MgInBi (F-43m), neutral Bi interstitial, 24-atom cell, from the pure elements by DFT-PBEsol (remark: doubtful) -> E_f 1.22 eV
ZrHf3C2N2 (C2/m, #12), neutral Hf vacancy (VHf) (next to 2 C and 4 N), 32-atom cell, μi = μi(pure element) by DFT-PBEsol -> E_f 4.97 eV
SnNbTi2 (Fm-3m, #225), neutral Ti on the Sn site (TiSn), 32-atom cell, μi = μi(pure element) by DFT-r2SCAN -> E_f 1.47 eV
Cd4S3Se (Pm), neutral Cd interstitial, 32-atom cell, from the pure elements by DFT (LDA) -> E_f 1.96 eV
GaIn2As2Sb (Pmm2, #25), neutral As vacancy (VAs) (site 3 of 4), 24-atom cell, μi = μi(pure element) by r2SCAN+rVV10 -> E_f 2.64 eV
Ba4Au3Zn (Pmm2), neutral Au-on-Zn antisite, 32-atom cell, from the pure elements by DFT-r2SCAN -> E_f -1.23 eV
Bi4V2O11 (P-1), neutral V-on-Bi antisite (site 2 of 2), 34-atom cell, from the pure elements by BEEF-vdW (remark: doubtful: it includes the strain energy of another functional's geometry) -> E_f -1.53 eV
Cd2MgSeTe2 (C2, #5), neutral Li at an interstitial site (Li_i), 24-atom cell, μi = μi(pure element) by PET-OMAD-S (machine-learned potential) -> E_f -0.77 eV
Y3MoC3 (Cmcm), neutral Mo-on-Y antisite (site 1 of 2), 28-atom cell, from the pure elements by PET-OMat-S (machine-learned potential) -> E_f 1.34 eV
HfTi2GeO8 (Pm), neutral O vacancy (site 7 of 8), 24-atom cell, from the pure elements by DFT-PBEsol -> E_f 6.13 eV
AlZn4Cu3Y2 (P-4m2, #115), neutral Cu on the Zn site (CuZn) (site 1 of 3), 40-atom cell, μi = μi(pure element) by DFT-r2SCAN -> E_f 0.43 eV
MnWO4 (manganese(II) tungstate) (Cmcm, #63), neutral interstitial O (O_i), 36-atom cell, μi = μi(pure element) by r2SCAN+rVV10 (remark: not the ground state; doubtful: it includes the strain energy of another functional's geometry) -> E_f -0.63 eV
CdNaK2F6 (I4/m, #87), neutral H at an interstitial site (H_i), 30-atom cell, μi = μi(pure element) by DFT-PBEsol -> E_f -3.39 eV
Nb3Ta2HfN6 (P-6m2, #187), neutral C at an interstitial site (C_i), 48-atom cell, μi = μi(pure element) by AM05 (remark: doubtful: it includes the strain energy of another functional's geometry) -> E_f 4.88 eV
ZnPd3O6 (Cmmm, #65), neutral Pd vacancy (VPd) (6-fold site), 40-atom cell, μi = μi(pure element) by DFT-r2SCAN -> E_f 5.85 eV
ScInO3 (R3), neutral O vacancy (site 2 of 2), 40-atom cell, from the pure elements by DFT-r2SCAN -> E_f 4.25 eV
AgNi3Co4 (P2/m, #10), neutral Ag on the Co site (AgCo) (next to 4 Ag, 6 Co and 2 Ni), 32-atom cell, μi = μi(pure element) by DFT-PBEsol -> E_f 0.83 eV
ZnHg3Cd2Se6 (P3m1, #156), neutral Li at an interstitial site (Li_i), 36-atom cell, μi = μi(pure element) by vdW-DF3-opt2 (remark: doubtful: it includes the strain energy of another functional's geometry) -> E_f -0.88 eV
Ge7Si5 (Pm, #6), neutral Si vacancy (VSi) (site 2 of 5), 24-site supercell, μ_Si at the Si-rich limit by DFT-r2SCAN -> E_f 3.05 eV
AgCuS (silver copper sulfide) (Cmcm, #63), neutral Cu on the Ag site (CuAg), 24-atom cell, μi = μi(pure element) by r2SCAN+rVV10 -> E_f 0.07 eV
Zn4Cu7Ni (P-1, #2), neutral Zn vacancy (VZn) (site 2 of 2), 24-atom cell, μi = μi(pure element) by AM05 (remark: doubtful: it includes the strain energy of another functional's geometry) -> E_f 2.13 eV
WMoSeTe3, neutral Te vacancy (site 1 of 3) in a sheet, 36-atom cell, from the pure elements by DFT-PBEsol -> E_f 2.37 eV
PbTiO3 (PTO) (P21/m, #11), neutral O vacancy (VO) (2-fold site), 30-atom cell, μi = μi(pure element) by DFT (LDA) (remark: doubtful: it includes the strain energy of another functional's geometry) -> E_f 4.85 eV
Cu3Co3S8 (R-3m, #166), neutral Cu on the Co site (CuCo), 28-atom cell, μi = μi(pure element) by DFT (LDA) (remark: doubtful: it includes the strain energy of another functional's geometry) -> E_f 1.69 eV